First-principles data

Task: estimate the DFT-LDA result for a 2D sheet of Sb2Te3 [No. 166] (2 layers).
Answer: electron affinity (EA) 4.6 eV